AuNb7 in Im-3m; DFT (LDA); bulk modulus: 204 GPa